CsCrSO6 (P312), collinear up-up-down state / M11 / calculated band gap: 7.6 eV